Calculated properties

formula, symmetry, case, functional, remark, result
WSBr4, P-1, at 0.5 GPa, DFT-LDA, doubtful, harmonic mean of the directional hole effective masses 2.464 m0
Mg₂LaTaO₆, #148, -, r²SCAN, doubtful, harmonic mean of the directional hole effective masses 2.715 m0
Sr₆SbP₅, #157, in the Ca₆SbP₅ lattice, BLYP, doubtful: the gap is so narrow that the bands may be inverted, harmonic mean of the directional hole effective masses 0.522 m0
Rb₂PdSSe, #12, "50% unlike-species pairs, C2/m ordering", GGA-PBEsol, doubtful, harmonic mean of the directional hole effective masses 1.439 m0
Ge₂Bi₂Se₅, -, "2D sheet, strained +1% along both in-plane axes", HSE, -, harmonic mean of the directional hole effective masses 0.997 m0; E(ε) − E(0) 1.561 meV per atom
C₆H₁₈Cr₂N₁₂, #148, at p = 1 GPa, r²SCAN, doubtful, harmonic mean of the directional hole effective masses 5.509 m0
MgTe, P-3m1, -, LDA (VWN), -, harmonic mean of the directional hole effective masses 0.359 m0
K2NiF4-type dicalcium silicate, #139, at p = 16 GPa, GLLB-SC, -, harmonic mean of the directional hole effective masses 1.246 m0
AlSiO₃, #162, -, r²SCAN, -, harmonic mean of the directional hole effective masses 0.852 m0
MgCd₆S₇, #160, "biaxially strained by +1.5% in the (0001) plane, cell otherwise fixed", GGA-PBEsol, -, harmonic mean of the directional hole effective masses 0.391 m0; E(ε) − E(0) 3.980 meV per atom; mean in-plane stress (negative in compression) 1.962 GPa
ScSb3Se4Te2, -, "sheet, +3% uniaxial strain in its plane, at right angles to a shortest lattice vector", DFT-LDA, -, harmonic mean of the directional hole effective masses 0.575 m0
ordered ZnSn₀.₇₅Si₀.₂₅P₂, #5, "biaxially strained by +2.4% in the (001) plane, cell otherwise fixed", r²SCAN, -, harmonic mean of the directional hole effective masses 0.206 m0; E(ε) − E(0) 13.88 meV per atom; mean in-plane stress (negative in compression) 4.147 GPa
Tl₃WO₃F₃, #146, -, BEEF-vdW, doubtful, harmonic mean of the directional hole effective masses 1.471 m0
LaSrO₂Br, #107, -, r²SCAN, -, harmonic mean of the directional hole effective masses 2.727 m0; G_VRH 12.23 GPa; E_Hill 33.18 GPa; C11 102.4 GPa; C12 27.16 GPa
NaCl, R3m, -, r²SCAN, -, harmonic mean of the directional hole effective masses 2.272 m0
C₈H₈OSe₂, #2, at p = 2 GPa, r²SCAN+D3(BJ), -, harmonic mean of the directional hole effective masses 2.110 m0
Cd₂HgSe₂Te, #156, -, MGGAC, -, harmonic mean of the directional hole effective masses 0.255 m0; median energy of optical transitions 5.182 eV
rhombohedral potassium niobate, #160, -, HSE, doubtful, harmonic mean of the directional hole effective masses 1.635 m0
Ba₂ZnS₃, #62, -, r²SCAN+rVV10, -, harmonic mean of the directional hole effective masses 0.770 m0
Ca₂SiSe₄, #11, in the Ca₂SiS₄ lattice, GGA-PBEsol, -, harmonic mean of the directional hole effective masses 0.371 m0
AgLiWO₄, #5, C2-ordered, GGA-PBEsol, doubtful: the gap is so narrow that the bands may be inverted, harmonic mean of the directional hole effective masses 2.688 m0
Pb₄SnSe₃Te₂, #107, -, r²SCAN, -, harmonic mean of the directional hole effective masses 0.192 m0
Na2ScInCl6, R3, R3 order with 50% unlike pairs, r²SCAN, -, harmonic mean of the directional hole effective masses 3.137 m0
C₄Br₂F₆Te, #15, at p = 3 GPa, rev-vdW-DF2, -, harmonic mean of the directional hole effective masses 1.532 m0